First-principles data

CaIr$_3$LuSi (R$\bar{3}$m, no. 166)
functional: r2SCAN meta-GGA
D$_{calc}$: 13.40 g/cm3
E$_{compound}$ − E$_{competing}$ phases: 43 meV/atom
E$_{coh}$: 6.28 eV atom⁻¹
density of states at the Fermi level: 0.42 per eV per atom

AuS$_2$Tl (P4bm, no. 100)
functional: r2SCAN meta-GGA
D$_{calc}$: 7.61 g/cm3
E$_{coh}$: 3.08 eV atom⁻¹

MgNi2Pb (Fm-3m)
functional: r2SCAN meta-GGA
D$_{calc}$: 9.58 g/cm3
E$_{compound}$ − E$_{competing}$ phases: 143 meV/atom
E$_{coh}$: 3.44 eV atom⁻¹
density of states at the Fermi level: 0.52 per eV per atom

TlPbCuO2 (P-1)
functional: r2SCAN+rVV10
D$_{calc}$: 8.72 g/cm3
E$_{compound}$ − E$_{competing}$ phases: 55 meV/atom
E$_{coh}$: 3.88 eV atom⁻¹

A-site-ordered perovskite calcium copper ruthenate
functional: DFT (PBE)
D$_{calc}$: 6.60 g/cm3
E$_{compound}$ − E$_{competing}$ phases: 33 meV/atom
E$_{coh}$: 4.91 eV atom⁻¹
density of states at the Fermi level: 0.62 per eV per atom

O$_{18}$Sr$_8$ (P$\bar{1}$, no. 2)
functional: r2SCAN meta-GGA
D$_{calc}$: 4.37 g/cm3
E$_{coh}$: 4.41 eV atom⁻¹

Ag$_2$MnO$_3$ (R$\bar{3}$m, no. 166)
functional: r2SCAN+U
D$_{calc}$: 6.38 g/cm3
E$_{compound}$ − E$_{competing}$ phases: 162 meV/atom
density of states at the Fermi level: 0.14 per eV per atom

cubic spinel cadmium indium oxide, NSP calculation
functional: r2SCAN meta-GGA
D$_{calc}$: 6.92 g/cm3
E$_{coh}$: 4.16 eV atom⁻¹
expt.: CdIn2O4 (spinel, Fd-3m): density 6.92 g/cm³ (powder)

B$_2$Ba$_2$MgO$_6$ (R$\bar{3}$m, no. 166)
functional: r2SCAN meta-GGA
D$_{calc}$: 5.05 g/cm3
E$_{compound}$ − E$_{competing}$ phases: -41 meV/atom
E$_{coh}$: 6.22 eV atom⁻¹

F$_5$MnV (C2/m, no. 12)
functional: r2SCAN+U
D$_{calc}$: 3.51 g/cm3

AsCoNi (F$\bar{4}$3m, no. 216)
functional: r2SCAN meta-GGA
D$_{calc}$: 8.12 g/cm3
E$_{coh}$: 4.21 eV atom⁻¹
density of states at the Fermi level: 0.41 per eV per atom

Ba$_2$CeO$_6$Sb (C2/m, no. 12)
functional: r2SCAN meta-GGA
D$_{calc}$: 6.60 g/cm3
E$_{compound}$ − E$_{competing}$ phases: 7 meV/atom
E$_{coh}$: 5.63 eV atom⁻¹

ZrNbTe2I2 (Imm2)
functional: r2SCAN+rVV10
D$_{calc}$: 6.20 g/cm3
E$_{compound}$ − E$_{competing}$ phases: 30 meV/atom
E$_{coh}$: 4.30 eV atom⁻¹

manganese tetraboride (Pnnm, no. 58)
functional: r2SCAN meta-GGA
D$_{calc}$: 4.53 g/cm3
E$_{compound}$ − E$_{competing}$ phases: -34 meV/atom
E$_{coh}$: 5.83 eV atom⁻¹
density of states at the Fermi level: 0.05 per eV per atom
expt.: MnB4 (C2/m): density 4.45 g/cm³ (X-ray density)

clinopyroxene Ge$_2$NaO$_6$Sc
functional: r2SCAN meta-GGA
D$_{calc}$: 4.13 g/cm3
E$_{compound}$ − E$_{competing}$ phases: -29 meV/atom
E$_{coh}$: 5.42 eV atom⁻¹

Na6Si2O7 (P1)
functional: r2SCAN meta-GGA
D$_{calc}$: 2.53 g/cm3
E$_{compound}$ − E$_{competing}$ phases: 52 meV/atom
E$_{coh}$: 4.71 eV atom⁻¹

U2Ni3Si (P63/mmc)
functional: r2SCAN meta-GGA
D$_{calc}$: 12.77 g/cm3
E$_{compound}$ − E$_{competing}$ phases: 2 meV/atom
E$_{coh}$: 5.39 eV atom⁻¹
density of states at the Fermi level: 0.98 per eV per atom

ThMn12-type Fe$_{12}$Y (I4/mmm, no. 139)
functional: r2SCAN meta-GGA
D$_{calc}$: 7.35 g/cm3
E$_{compound}$ − E$_{competing}$ phases: 33 meV/atom
E$_{coh}$: 4.60 eV atom⁻¹
density of states at the Fermi level: 0.64 per eV per atom

Sn$_2$TcZr$_6$ (P$\bar{6}$2m, no. 189)
functional: r2SCAN meta-GGA
D$_{calc}$: 7.43 g/cm3
E$_{compound}$ − E$_{competing}$ phases: 37 meV/atom
E$_{coh}$: 5.66 eV atom⁻¹
density of states at the Fermi level: 1.00 per eV per atom

strontium metavanadate (Cc, no. 9), NSP calculation
functional: r2SCAN meta-GGA
D$_{calc}$: 3.99 g/cm3
E$_{coh}$: 5.90 eV atom⁻¹

NaPd2H2 (P-3m1)
functional: DFT (PBEsol)
D$_{calc}$: 7.26 g/cm3
density of states at the Fermi level: 0.21 per eV per atom

Cr4NiB4H (Immm)
functional: r2SCAN meta-GGA
D$_{calc}$: 6.38 g/cm3
E$_{compound}$ − E$_{competing}$ phases: 50 meV/atom
E$_{coh}$: 4.86 eV atom⁻¹
density of states at the Fermi level: 0.46 per eV per atom

CuTaS2 (P63mc)
functional: DFT (PBE)
D$_{calc}$: 7.79 g/cm3
E$_{compound}$ − E$_{competing}$ phases: 62 meV/atom
E$_{coh}$: 5.22 eV atom⁻¹
density of states at the Fermi level: 0.04 per eV per atom

CsRbCrO$_{4}$ (P3m1, trigonal)
functional: r2SCAN meta-GGA
D$_{calc}$: 3.85 g/cm3
E$_{compound}$ − E$_{competing}$ phases: 23 meV/atom
E$_{coh}$: 4.46 eV atom⁻¹

CrF$_6$Fe (R$\bar{3}$, no. 148)
functional: r2SCAN+U
D$_{calc}$: 3.82 g/cm3
E$_{compound}$ − E$_{competing}$ phases: 3 meV/atom

Cu$_2$Mn$_2$OTe$_2$ (I4/mmm, no. 139)
functional: r2SCAN meta-GGA
D$_{calc}$: 6.58 g/cm3
E$_{coh}$: 3.71 eV atom⁻¹

ZrTaN (P4/nmm)
functional: r2SCAN meta-GGA
D$_{calc}$: 10.95 g/cm3
E$_{coh}$: 7.42 eV atom⁻¹
density of states at the Fermi level: 0.46 per eV per atom

BaSrTiGeO6 (F-43m)
functional: r2SCAN meta-GGA
D$_{calc}$: 6.16 g/cm3
E$_{compound}$ − E$_{competing}$ phases: 49 meV/atom
E$_{coh}$: 5.87 eV atom⁻¹

MoNi (P4/mmm)
functional: r2SCAN meta-GGA
D$_{calc}$: 9.95 g/cm3
E$_{coh}$: 5.09 eV atom⁻¹
density of states at the Fermi level: 1.04 per eV per atom

BMg$_2$MnN$_3$ (P4/mmm, no. 123)
functional: r2SCAN meta-GGA
D$_{calc}$: 3.47 g/cm3
E$_{coh}$: 4.69 eV atom⁻¹
density of states at the Fermi level: 0.131 per eV per atom

Fe$_2$LaP$_4$ (I4/mmm, no. 139)
functional: r2SCAN meta-GGA
D$_{calc}$: 5.43 g/cm3
E$_{compound}$ − E$_{competing}$ phases: 155 meV/atom
E$_{coh}$: 4.51 eV atom⁻¹
density of states at the Fermi level: 0.58 per eV per atom

CoO$_2$Zn (Pna2$_1$, no. 33)
functional: r2SCAN+U
D$_{calc}$: 5.45 g/cm3
E$_{compound}$ − E$_{competing}$ phases: 5 meV/atom